Computed values

1. polar orthorhombic Hf0.5Zr0.5O2 (space group 29) with a cation-site Ce fraction of 6.25%, (001) film with εxx = εyy = -2% in the film plane, one Hf15Zr15Ce2O64 SQS supercell, all polar units switched together via the tetragonal phase: r2SCAN+rVV10 (remark: this method missed its lab check; real films switch at far lower fields) intrinsic switching field from the maximum slope of the energy path, forward 12.9 MV/cm, Ec,int from the path's maximum slope, backward direction 12.4 MV/cm
2. polar orthorhombic (Pca21) ZrO2 with Sc on 6.25% of the cation sites and compensating vacancies on 1.56% of the O sites, (111) film at +3% biaxial strain, one quasi-random Zr30Sc2O63 cell, uniform polarization reversal through the tetragonal structure: DFT-PBEsol (remark: the same calculation in r2SCAN+rVV10 missed its lab check; the polar phase is strongly distorted; probably an upper bound; the tetragonal structure is distorted; real films switch at far lower fields) intrinsic switching field from the maximum slope of the energy path, forward 5.2 MV/cm, Ec,int from the path's maximum slope, backward direction 3.0 MV/cm
3. Gd-substituted polar orthorhombic Hf0.5Zr0.5O2 with Gd on 6.25% of cation sites and 1.56% of the O sites vacant to compensate it, (001) film with εxx = εyy = -1% in the film plane, one Hf15Zr15Gd2O63 SQS supercell, all polar units switched together via the tetragonal phase: DFT-PBEsol (remark: the same calculation in r2SCAN+rVV10 missed its lab check; real films switch at far lower fields) intrinsic switching field from the maximum slope of the energy path, forward 10.4 MV/cm, Ec,int from the path's maximum slope, backward direction 6.4 MV/cm
4. wurtzite ZnO with Cd on 4.17% of the cation sites, stress-free, one quasi-random Zn46Cd2O48 cell, uniform polarization reversal through the layered hexagonal structure: DFT-PBEsol (remark: the same calculation in r2SCAN+rVV10 missed its lab check; real films switch at far lower fields) intrinsic switching field from the maximum slope of the energy path, forward 19.0 MV/cm, Ec,int from the path's maximum slope, backward direction 19.0 MV/cm